compound  symmetry  case  theory  mean atomic volume [Å³ per atom]
MgZnGa$_4$O$_8$  F$\bar{4}$3m, no. 216  -2.4% biaxial strain in the (110) plane  DFT (PBE)  10
Mg$_5$ZnO$_6$  P2/m, no. 10  -  MACE-MPA-0 (machine-learned potential)  10
PtCu$_5$  Cmmm, no. 65  -  r2SCAN meta-GGA  12
Na$_4$VTeO$_6$  P$\bar{1}$, no. 2  -  PBE+U  12